Q: What does PBEsol ΔSCF on r2SCAN+rVV10 geometries give for a surface N atom (bonded to 2 H and Si, and to Co of the adsorbate; donating an H bond to N; level with the adsorbate-free surface's top heavy atom) beside the adsorbed product of the step Co(CO)3(NO) → Co(CO)2(NO)* + CO on β-Si3N4(0001) surface with 6.0 NH2 and 6.0 NH groups per nm² (surface concentration Γ = 0.67 nm⁻²) (remark: its lab check passed, but had no case like this; the product may have lower forms)?
A: The core-level N 1s binding energy (from the vacuum level of the adsorbate-free surface, calibrated to one measured line) is 402.56 eV and the core-level N 1s binding-energy shift (relative to the substrate's own line) is 2.00 eV.

Q: What does PBEsol ΔSCF on r2SCAN+rVV10 geometries give for an N atom (bonded to 2 H and C, and to Hf of the surface; donating an H bond to O) of intact adsorbed aniline on HfO2(001) (monoclinic, hydroxylated, bridging OH at 7.6 nm⁻²) (surface concentration Γ = 0.95 nm⁻²) (remark: its lab check passed, but had no case like this)?
A: The core-level N 1s binding energy (from the vacuum level of the adsorbate-free surface, calibrated to one measured line) is 404.91 eV.